Computed values

GGA-PBEsol predicts that substitutional sulfur on the oxygen site in Ba₂MgMoO₆ (Fm3̄m) (site fraction 1/24) has a substitution energy of 4.1 eV.

HSE06 hybrid DFT predicts that a neutral phosphorus-site vacancy (site 1 of 3) in Ga₇P₃AsSb₃ (P1) (42-site supercell, all Δμ = 0 relative to the elemental phases) (remark: doubtful: it includes the strain energy of another functional's geometry) has a defect formation energy of 3.5 eV.

r2SCAN+SOC predicts that substitutional copper on the palladium site (13-fold site) in Pd₃B (Pnma) (site fraction 1/24) has a density of states within about 0.4 eV of the Fermi level of 0.358 states/eV per atom.

r2SCAN meta-GGA predicts that the (100) surface of MgCo₂B₂ (I4/mmm) (6.9 Å thick film) has a density of states within about 0.2 eV of the Fermi level of 0.308 states/eV per atom.

BEEF-vdW predicts that a neutral In-on-P antisite (site 2 of 3) in In2PSb (P3m1) (36-atom cell) (remark: doubtful: the moment doesn't fit the electron count, so bands are partly filled on this k-mesh) has a net spin moment of the cell of 1.106 μB and a largest spin moment on one atom of 0.123 μB.

GGA-PBEsol predicts that substitutional hafnium on the strontium site in Ba₃Sr₂In₄ (P3̄m1) (site fraction 1/8) has a density of states within about 0.4 eV of the Fermi level of 0.744 states/eV per atom.

r2SCAN meta-GGA predicts that a neutral Ga vacancy (next to 2 As, 1 P and 1 Sb) in Ga6PAs4Sb (Pm) (24-atom cell) has a mean outward shift of the defect site's first shell of neighbours of -0.209 Å and a largest shift of a host atom of 0.551 Å.

HSE12 gives the (100) surface of YMn2Si2 (I4/mmm) (7.7 Å film) (remark: doubtful) a work function of 4.2 eV.

GGA-PBEsol predicts that substitutional vanadium on the chromium site in MgCrPd₆ (Pmmm) (site fraction 1/4) has a density of states within about 0.4 eV of the Fermi level of 0.941 states/eV per atom, a spin polarisation near the Fermi level of 6.14 % and a largest spin moment on one atom of 2.765 μB.

r2SCAN+D3(BJ) predicts that the (11-20) surface of BaSrPt (P3m1) (4.4 Å film) has an electron affinity of 2.3 eV.

MACE-MPA-0 (machine-learned potential) gives substitutional silver on the nickel site (next to 4 Ni and 8 Pt) in NiPt (C2/m) (site fraction 1/16) a substitution energy of 0.6 eV.

GGA-PBEsol predicts that the (100) surface of TiNbSb (I4mm) (8.8 Å thick film) has a density of states within about 0.2 eV of the Fermi level of 0.928 states/eV per atom.